With r2SCAN+rVV10, we obtain for Te incorporated on the S sublattice (site 1 of 3) in triclinic HfSn3S4Se4 (#1) (substitution level 1/12) (remark: doubtful: it includes the strain energy of another functional's geometry) a ΔE_sub of 1.07 eV.
Calculations on a neutral Te vacancy in Zn4S3Te (P-4m2) (32-atom cell) with HSE06 yield a calculated largest energy gap near the Fermi level of 1.915 eV and a calculated energy gap between occupied and unoccupied states of 1.915 eV.
With PBEsol, we obtain for a neutral vacant Se site (next to 2 Cd and 4 Sn) in tetragonal Cd3SnSe4 (#123) (32-atom supercell, elemental reference states) a defect formation energy of 1.66 eV.
Calculations on Na substituting for Cu in stannite Cu2ZnSiTe4 (I-42m) (1 in 10) with vdW-DF (remark: doubtful: it includes the strain energy of another functional's geometry) yield a ΔE_sub of -1.33 eV.
Calculations on Bi substituting for Zn in ilmenite-type ZnSiO3 (R-3) (1 in 8) with HSE06 yield a calculated largest energy gap near the Fermi level of 4.305 eV and a calculated energy gap between occupied and unoccupied states of 0.000 eV.
With HSE06, we obtain for a neutral In vacancy (site 3 of 6) in a sheet of In6Ga2TeSe7 (32-atom cell) (remark: doubtful) a work function of 5.77 eV.
With r2SCAN, we obtain for orthorhombic ordered Sc0.6Ga0.4N(010) surface (#71) (film thickness 8.9 Å) a γ_surf of 1.09 J/m^2.
With PET-MAD-S 1.6 (machine-learned potential), we obtain for In incorporated on the Sn sublattice in monoclinic Hf5SnSb2 (#15) (substitution level 1/4) a ΔE_sub of 0.30 eV.